First-principles data

crystal; functional; static k value; experiment
xenotime YPO4; r²SCAN; 9; static permittivity = 8.1 (xenotime, natural mineral)